{"formula": "ZrCdIn2", "sg": "No. 123", "xc": "PBEsol", "phonon-limited resistivity at 300 K [μΩ cm]": 8.9}
{"formula": "LuSiS", "sg": "No. 129", "xc": "PBEsol", "phonon-limited resistivity at 300 K [μΩ cm]": 17.8}
{"formula": "Pd6CdPb", "sg": "No. 225", "xc": "PBEsol", "phonon-limited resistivity at 300 K [μΩ cm]": 20.1}
{"formula": "LaPd2SiP", "sg": "No. 107", "xc": "r²SCAN", "phonon-limited resistivity at 300 K [μΩ cm]": 23.1}
{"formula": "LiNi2Sn2", "sg": "No. 187", "xc": "r²SCAN", "phonon-limited resistivity at 300 K [μΩ cm]": 9.3}
{"formula": "ScCuSn", "sg": "No. 186", "xc": "PBEsol", "phonon-limited resistivity at 300 K [μΩ cm]": 19.0}
{"formula": "Na2LiSn3", "sg": "No. 141", "xc": "r²SCAN", "phonon-limited resistivity at 300 K [μΩ cm]": 47.9}
{"formula": "L10 PdZn", "xc": "PBEsol", "phonon-limited resistivity at 300 K [μΩ cm]": 3.7}
{"formula": "Sr2ZnGaS", "sg": "No. 160", "xc": "PBEsol", "phonon-limited resistivity at 300 K [μΩ cm]": 37.8}
{"formula": "PdCdBi", "sg": "No. 216", "xc": "PBEsol", "phonon-limited resistivity at 300 K [μΩ cm]": 10.8}
{"formula": "C15 NaPt2", "sg": "Fd-3m", "xc": "r²SCAN", "phonon-limited resistivity at 300 K [μΩ cm]": 11.1}
{"formula": "HfCo2Si2", "sg": "I4/mmm", "xc": "PBEsol", "phonon-limited resistivity at 300 K [μΩ cm]": 12.7}
{"formula": "SrMg2Pd2", "sg": "No. 139", "xc": "r²SCAN", "phonon-limited resistivity at 300 K [μΩ cm]": 6.4}
{"formula": "NaTi2O2N", "sg": "No. 164", "xc": "PBEsol", "phonon-limited resistivity at 300 K [μΩ cm]": 55.3}
{"formula": "RhPdBe2", "sg": "No. 225", "xc": "r²SCAN", "phonon-limited resistivity at 300 K [μΩ cm]": 3.7}
{"formula": "CaNiSiN", "sg": "No. 129", "xc": "r²SCAN", "phonon-limited resistivity at 300 K [μΩ cm]": 26.7}
{"formula": "Ti2NbGaB4", "sg": "No. 156", "xc": "PBEsol", "phonon-limited resistivity at 300 K [μΩ cm]": 23.8}
{"formula": "TiNbMoB2", "sg": "No. 26", "xc": "r²SCAN", "phonon-limited resistivity at 300 K [μΩ cm]": 10.6}
{"formula": "NaZr2CO2", "sg": "P-3m1", "xc": "r²SCAN", "phonon-limited resistivity at 300 K [μΩ cm]": 30.3}
{"formula": "Ti4ON3", "sg": "No. 221", "xc": "PBEsol", "phonon-limited resistivity at 300 K [μΩ cm]": 23.0}
{"formula": "CaBe2Ge2-type LaNi2As2", "xc": "r²SCAN", "phonon-limited resistivity at 300 K [μΩ cm]": 48.4}
{"formula": "Th2GeP", "sg": "No. 166", "xc": "PBEsol", "phonon-limited resistivity at 300 K [μΩ cm]": 22.8}
{"formula": "Pd3HgTl2", "sg": "No. 191", "xc": "r²SCAN", "phonon-limited resistivity at 300 K [μΩ cm]": 15.8}
{"formula": "CaCu2Si", "sg": "No. 194", "xc": "r²SCAN", "phonon-limited resistivity at 300 K [μΩ cm]": 12.1}